compound & symmetry & case & method & remark & result \\
\hline
diamond (C) & - & substitutional Ir dopant (Ir$_\text{C}$), charge +1, atom: C with 4 C at 1.51 to 1.56 Å and 1 Ir at 2.59 Å, 2.6 Å from the defect & r2SCAN ΔSCF & such values missed their lab check; one k-point can split like atoms by about 0.3 eV & C 1s core-level binding energy shift from the defect-free crystal 0.83 eV; initial-state component of the carbon 1s XPS chemical shift, referenced to the defect-free host 0.91 eV; ΔE$_B$(C 1s) due to final-state effects (vs. the pristine host) -0.08 eV \\
zinc-blende ZnS(110) with 1 H$_2$S per top Zn (⅓ dissociated into SH and H) & - & In atom (in C2H6In; bonded to 2 C, and to 2 S of the surface) of the adsorbed product of the step S-H* + InMe3 → S-InMe2* + CH4, adsorption density 0.82 nm⁻² & PBEsol ΔSCF on r2SCAN+rVV10 geometries & not checked against measurements; the surface is metastable, as it has a lower form; the product may have lower forms & ΔBE(In 3d5/2) vs. In bonded to 3 C in InMe3(g) -1.15 eV \\
O vacancy in the interfacial region of orthorhombic HfO$_2$(100) on amorphous SiO$_2$ & - & 0.7 Å into orthorhombic HfO$_2$ from interface 1, site bonded to 2 Hf & HSE06 hybrid DFT & one site in one model & spin-only total magnetic moment of the supercell, charge state +1 1 μB; minimum hafnium–hafnium separation across the vacancy in the +1 charge state 3.61 Å; maximum Hirshfeld spin moment on a single atom (Hf), charge state +1 0.38 μB \\
monoclinic HfO$_2$ & #14 & defect pair of Cu in an interstitial position and substitutional Sn on the Hf site (Cu$_\text{i}$–Sn$_\text{Hf}$), charge +1, atom: Cu with 4 O at 1.92 to 2.41 Å, 1 Sn at 2.54 Å and 3 Hf at 2.68 to 2.82 Å, part of the defect & HSE06 ΔSCF on r2SCAN geometries & such values missed their lab check, which had only other elements & Cu 2p XPS chemical shift vs. Cu on the Hf site (q = -3) 3.13 eV \\
amorphous In-Zn oxide (In:Zn = 1:3) & - & Zn atom (with a share of the trapped electrons; neighbours O at 1.96, 2.01 and 2.01 Å; nearest metal Zn at 2.80 Å; 1.48 Å from the defect) at an O vacancy (charge 0; the missing O was bonded to 1 In and 3 Zn; nearest metals Zn at 1.5 Å, Zn at 1.5 Å, In at 2.1 Å, Zn at 2.5 Å and Zn at 3.0 Å) & r2SCAN ΔSCF & not checked against measurements; a learned potential made the glass; it may ionize in a larger cell & Zn 2p core-level shift (CLS) from the mean Zn binding energy in the pristine film 0.08 eV \\
O vacancy with 2 H atoms added near the interface between Al$_2$O$_3$ and cation-terminated In$_{0.5}$Ga$_{0.5}$As(001) & - & 0.1 Å into the In$_{0.5}$Ga$_{0.5}$As from interface 1, its upper cation-terminated (001) face against Al$_2$O$_3$ & HSE06 hybrid DFT & one site in one model; the passivant doesn't stay bonded at the defect & spin-only total magnetic moment of the supercell, charge state +3 1 μB; maximum Hirshfeld spin moment on a single atom (Ga), charge state +3 0.18 μB \\
Nb & #229 & interstitial Cr (Cr$_\text{i}$) diffusion & optB86b-vdW on r2SCAN geometries & not checked against measurements & highest saddle-point energy along the Cr diffusion path relative to bulk Cr 3.21 eV \\
α-cristobalite SiO2(101) with 4.9 single silanols per nm² & - & band of the bend of OH bonded to Si (mixed with the Si-O stretch of OH bonded to Si; motion of the slab's own bonds; the 2nd highest in wavenumber of 3 such; one mode per cell) at the reacting site before the step Hf-O-H* + ZrCl4 → Hf-O-ZrCl3* + HCl (earlier: HfCl4 binds at O-H and loses Cl as HCl, then H2O replaces the grafted group's Cl with OH, releasing HCl (three times)), 1.6 nm² cell & r2SCAN+rVV10 & not checked against measurements & IR intensity per cell with the field normal to the surface 5.4 km/mol \\
H-covered Ge(001)-2×1 & - & reaction H* + H* → H2(g) (recombinative desorption) at facing atoms of two dimer rows (Ge-H and Ge-H), 2.56 nm² cell & r2SCAN+rVV10 & - & zero-point vibrational energy correction to the barrier height -0.15 eV; difference in zero-point energy between the separated products and the reactant state (products minus reactant) -0.13 eV \\
Ni & Fm-3m & (7 -1 1) surface, unreconstructed, vicinal to (100) & RPBE on rescaled PBEsol geometries & not checked against measurements & specific surface energy 2.0 J/m² \\
the reaction HCOOH* → COOH* + H* on Ru(0001) precovered with 1.3 cod per nm² & - & 1.59 nm² cell, cod: 1,5-cyclooctadiene & optB88-vdW//rev-vdW-DF2 & not checked against measurements & surface reaction energy ΔE, each adsorbate in its own cell -0.89 eV \\
a single Pt adatom at an A step (with a square microfacet) of Ti(0001) & - & - & transition-state theory on RPBE with PBEsol's prefactor & the same calculation in r2SCAN+rVV10 missed its lab check on barriers & ledge-diffusion hop rate per path along the step bottom at 25 °C 510000 s⁻¹; ledge-diffusion hop rate per path along the step bottom at 100 °C 1.1e+07 s⁻¹; ledge-diffusion hop rate per path along the step bottom at 250 °C 3.6e+08 s⁻¹; ledge-diffusion hop rate per path along the step bottom at 400 °C 2.5e+09 s⁻¹ \\
an extra Rh atom in amorphous Si4O5N2 & - & charge +3, Fermi level at mid-gap, mean over cells' lowest sites & r2SCAN+rVV10 on r2SCAN geometries & not checked against measurements; a learned potential made the glass & incorporation energy with respect to bulk Rh 8.59 eV; dissolution energy with respect to a free Rh atom 2.80 eV \\
hydroxylated monoclinic ZrO2(-111), with 4.5 bridging OH per nm² & - & C atom (bonded to 2 H and 2 C) of intact adsorbed EtCOOH, coverage 0.75 per nm² & r2SCAN ΔSCF on r2SCAN+rVV10 geometries & its lab check passed, but had no case like this; at best metastable, as a reacted form is lower; a bond of the surface opens & BE(C 1s) relative to E$_{vac}$ of the surface prior to adsorption (single-line experimental calibration) 290.22 eV \\
wurtzite AlN & #186 & defect pair of substitutional O on the N site and substitutional Ge on the Al site (O$_\text{N}$–Ge$_\text{Al}$), charge -2, atom: Ge with 3 N at 2.11 to 2.52 Å and 2 Al at 2.70 Å, part of the defect & HSE06 ΔSCF on r2SCAN geometries & such values missed their lab check & Ge 2p XPS chemical shift vs. Ge on the Al site (q = +1) -4.63 eV \\
wurtzite AlN co-doped with Zn (8.33% of cation sites) and Ti (8.33% of cation sites) & - & (0001) layer under equibiaxial strain of -3%, one Al$_{40}$Zn$_4$Ti$_4$N$_{48}$ special quasi-random cell, domain-wall-free polarity inversion through the h-BN-like layered structure & DFT (PBEsol) & not checked against measurements & ferroelectric switching energy barrier 556.7 meV per formula unit; ΔE(reversed − initial), same dopant site occupancy 4.0 meV per formula unit; ferroelectric polarization P$_s$ along c, half of the total reversal 2P_s 145.4 μC/cm2 \\
ScF3(100) at its fivefold site & - & reaction Sc(tfac)2* + F* → Sc vacancy + ScF(tfac)2(g) (tfac = trifluoroacetylacetonate) at a top Sc atom (originally bonded to 5 F), 1.62 nm² cell & HSE06-D3(BJ)//r2SCAN+rVV10 & not checked against measurements; a state may be metastable; includes a rearrangement of the surface; the vacancy's form may be peculiar to r2SCAN+rVV10 & energy change on desorption of the etch product 4.91 eV \\
wurtzite GaN & - & defect pair of substitutional Mn on the Ga site and substitutional F on the N site (Mn$_\text{Ga}$–F$_\text{N}$), global-minimum configuration found for each charge state & DD-r2SCAN & not checked against measurements & V$_{rel}$ (q = +1, E$_F$ = VBM) 8.3 Å3; relaxation volume for q = +1, E$_F$ at the CBM 14.4 Å3; strain derivative of the defect formation energy, dE_f/dε, for biaxial tension in the (001) plane, q = +1, E$_F$ at the VBM -201 meV/%; lowest slope of formation energy vs. tensile strain among defect orientations, uniaxial stress along [100], charge +1, Fermi level at the valence band maximum -72 meV/%; max ∂E$_{form}$/∂ε for [100] uniaxial stress, tension positive, maximum taken over orientations, charge state q = +1, ε$_F$ = VBM -65 meV/% \\
amorphous oxide with a metal composition of In:Ga:Zn = 1:1:4 & - & Zn atom (bonded to 4 O; 3.49 Å from the defect) at an O vacancy with one H 4.2 Å away (charge -1; as H on metal; the missing O was bonded to 1 In and 3 Zn; the metals nearest to the vacant site are Ga at 1.5 Å, In at 1.8 Å, Zn at 2.5 Å, Zn at 2.6 Å and Zn at 3.3 Å) & r2SCAN meta-GGA & not checked against measurements; a learned potential made the glass; metals trap two of the electrons, and in HSE06 such forms are almost never as stable as charge +1; without the cell's charged background, about 0.2 eV higher per unit of positive charge; with the core hole its sign may differ & initial-state zinc 1s core-electron binding energy minus its mean value in the film without defects 0.15 eV; initial-state contribution to the Zn 1s binding energy shift, referenced to the same atom with no defect present 0.00 eV \\
amorphous In-Ga-Zn oxide (In:Ga:Zn = 3:1:1) & - & O atom (bonded to 2 In and 1 Ga; 3.14 Å from the defect) at an O vacancy (charge 0; the missing O was bonded to 3 In; nearest metals In at 1.7 Å, In at 1.9 Å, In at 2.0 Å, In at 3.6 Å and Zn at 3.7 Å) & LAK on r2SCAN geometries & such values missed their lab check; a learned potential made the glass & C_Q (e²qQ/h) of ¹⁷O 4.21 MHz \\
reaction MoO2(acac)2* → MoO2(acac)* + acac* on Mo(321) precovered with 5.4 CO per nm² & - & 1.67 nm² cell, acac: acetylacetonate & harmonic transition-state theory on optB88-vdW//rev-vdW-DF2 & the same calculation in rev-vdW-DF2 missed its lab check on clean surfaces' barriers; the surface itself rearranges; the layer rearranges into a higher form than its reference, and a lower one may exist; DFT didn't follow the whole path; may be too fast, as any rise to the separated fragments isn't counted & decadic logarithm of the forward rate coefficient in s⁻¹ at 200 °C 4.6; decadic logarithm of the forward rate coefficient in s⁻¹ at 300 °C 6.1; decadic logarithm of the forward rate coefficient in s⁻¹ at 400 °C 7.1; log10 of the reactive sticking coefficient at 300 °C, neglecting site blocking by the layer 0.0 \\
zincblende AlAs & - & vacant As site (Va$_\text{As}$), total magnetic moment 1 μB for q = 0 and 0 μB for q = -1 & HISS & one charge is never the lowest (negative U); this method missed its lab check & (0/-1) level relative to the valence band maximum 1.50 eV; (0/-1) level's depth below the conduction band minimum 0.88 eV \\
elementary step CoCl$_2$* → CoCl* + Cl* on CoSi(100) (Co/Si termination, H precoverage 15.4 nm⁻²) & - & A = 1.17 nm² & harmonic transition-state theory on RPBE//rev-vdW-DF2 & the program warned about an electronic state; the barrier may be too high, as the path starts above the reactants' lowest state & log10 k$_b$ (s⁻¹ per site, unit coverages) at 300 °C 8.2 \\
SiMe3(NMe2) adsorbed on Si(111), with one OH on each top Si atom & - & coverage 0.87 per nm², intact & r2SCAN+rVV10 & an idealized termination & surface preparation energy (distortion to the adsorption geometry) 0.24 eV; adsorbate preparation energy 0.06 eV; adsorbate-slab interaction energy, excluding deformation energies -1.05 eV; non-local van der Waals contribution to the adsorption energy -0.37 eV \\
the reaction Ti(CH3)2(Cp)* → Ti(CH3)(Cp)* + CH3* on Si-terminated TiSi(210) (axes b < c < a) & - & - & rev-vdW-DF2 & this method puts whole depositions too far uphill & surface reaction energy ΔE, each adsorbate in its own cell -0.21 eV \\
HCHO adsorbed on Ir(111) already carrying 7.8 CO adsorbates per square nanometre & - & A = 1.03 nm² & r2SCAN+rVV10//rev-vdW-DF2 & the same calculation in rev-vdW-DF2 missed its lab check on clean surfaces; the layer rearranges into a higher form than its reference, and a lower one may exist; an adsorbed state may be short-lived & coverage-induced change in adsorption energy from the clean surface (positive if weaker) 0.37 eV \\
H_i in a-In-Si-Zn-O (In:Si:Zn = 3:1:2) & - & site average & HISS + transition-state theory with r2SCAN prefactors & a learned potential made the glass; not checked against measurements; in r2SCAN it would probably ionise first at some sites; a larger cell would probably lower r2SCAN's barrier at some sites & log10 of the hop rate (s⁻¹) for the lowest-barrier jump of metal-bound H to form a hydroxyl, charge state -1, 100 °C -2.5; log10 of the hop rate (s⁻¹) for the lowest-barrier jump of metal-bound H to form a hydroxyl, charge state -1, 250 °C 2.0; log10 of the hop rate (s⁻¹) for the lowest-barrier jump of metal-bound H to form a hydroxyl, charge state -1, 400 °C 4.5 \\
(111) face of bare rhodium & - & ordered monolayer of the amine C4H11N (R-NH2 → RNH2*, R = butyl) & r2SCAN+rVV10 on rev-vdW-DF2 geometries & this kind of calculation missed its lab check & molecular areal density of lowest energy per molecule (candidates 4.02, 4.6 and 5.36) 4.02 molecules/nm² \\
AlH(CH$_3$)$_2$ adsorbed on Al-terminated RuAl(100) precovered with 2.5 ethylcyclopentadienyl (EtCp) per nm² & - & A = 1.61 nm² & rev-vdW-DF2 & this method missed its lab check on clean surfaces; the layer rearranges into a higher form than its reference, and a lower one may exist; the search may have missed a lower arrangement of the layer & adsorbate binding energy (negative = attractive) -1.22 eV \\
hydroxylated wurtzite ZnO(0001), with 5.6 bridging OH per nm² & - & Hf atom (bonded to 4 N, and to 2 O of the surface) of intact adsorbed Hf(NMe2)4, coverage 0.92 per nm² & HSE06 ΔSCF on r2SCAN+rVV10 geometries & its lab check passed, but had no case like this; the slab has an unscreened polarization field; the slab's own field lowers the top's lines by roughly 0.2 eV against the substrate's; its calibration, in a metal, may not carry over; a bond of the surface opens; less sure for a transition metal in a compound & BE(Hf 4f7/2) relative to E$_{vac}$ of the surface prior to adsorption (single-line experimental calibration) 18.49 eV \\
amorphous In-Ga oxide (In:Ga = 2:1) & - & O atom (neighbours In at 2.08 Å (which has 5 O), In at 2.11 Å (5 O), In at 2.18 Å (6 O); 2.24 Å from the defect) at an O vacancy (charge +2; the missing O was bonded to 3 In; nearest metals In at 2.2 Å, In at 2.3 Å, In at 2.5 Å, In at 3.4 Å and In at 3.4 Å), 1 eV broadening, energy scale calibrated to ZnO's measured peak & LAK with a full core hole on r2SCAN geometries & such values missed their lab check; a learned potential made the glass & O K-edge absorption threshold (taken at a cross-section of 0.25 Mb) 531.31 eV; center of gravity of the O K-edge absorption from 528 to 548 eV 538.15 eV; location of the 1st of 3 maxima in the O K-edge absorption cross-section 532.9 eV; O K-edge absorption peak energy (2nd of 3 peaks) 536.7 eV; energy of the 3rd of 3 peaks in the O K-edge XAS spectrum 540.9 eV \\
WC & #187 & structure type WC, [0001] tensile test at a constant 4 GPa confining pressure, otherwise relaxed, stress and strain zeroed after hydrostatic loading & r2SCAN meta-GGA & past the first instability in r2SCAN & transverse strain along [2-1-10] at 15% tensile strain -2.2 %; transverse strain along [2-1-10] at 17.5% tensile strain -2.5 %; transverse strain along [2-1-10] at 20% tensile strain -2.8 %; transverse strain along [2-1-10] at 22.5% tensile strain -3.2 %; transverse strain along [2-1-10] at 25% tensile strain -3.7 %; transverse strain along [2-1-10] at 27.5% tensile strain -4.1 % \\